Computed values

La2Ni5B4 (C2/m, #12) | isotropic Eliashberg theory in r2SCAN | superconducting critical temperature Tc from the isotropic Eliashberg equations 0.2 K
SnNb2O6 (C2/c) | r2SCAN+rVV10 | bulk modulus K 114 GPa
Ba2Zr7O16 (R-3, #148), (12-35) surface | r2SCAN+rVV10 | specific surface energy 1.3 J/m²
Ag2HgSiTe2Se2 (C2, #5) | HSE06 hybrid DFT | magnetic moment 0.0 Bohr magnetons per atom
ZnSc6S4 (Cmcm, #63) | r2SCAN meta-GGA | enthalpy of formation -1.6 eV/atom
CuIn2AsS2 (Cm) | r2SCAN+rVV10 | density 5.13 g cm⁻³ | energy relative to competing phases 37 meV per atom | cohesive energy per atom 3.61 eV/atom
TiW (Pm-3m) | r2SCAN meta-GGA | magnetic moment 0.0 Bohr magnetons per atom
hexagonal BaTiS3 (P63/mmc) | G0W0 from r2SCAN | band narrowing at EF from r2SCAN to G0W0 -30 % | G0W0 occupied bandwidth (r2SCAN starting point) 5.35 eV | G0W0 quasiparticle weight at the Fermi level (r2SCAN starting point) 0.668
La3YO6 (Ia-3, #206), gap: HSE06, wavelength: 589, thickness: 500 | r2SCAN with independent particles and HSE06's gap, where absorption reaches 1 per μm (remark: by direct transitions alone, 0.44 eV above the indirect gap) | photon energy at which the absorption coefficient reaches 1 μm⁻¹ 4.99 eV
CaTi3Bi4 (Fmmm, #69) | r2SCAN, from the optical spectrum | Drude plasma frequency 2.44 eV
MgSb2O4 (P42/mbc) | r2SCAN meta-GGA | density 5.11 g cm⁻³ | energy relative to competing phases -53 meV per atom | cohesive energy per atom 4.51 eV/atom [expt.: density 5.09 g/cm³]
tetragonal scheelite BiVO4 (I41/a), (101) surface | r2SCAN meta-GGA | IP 6.3 eV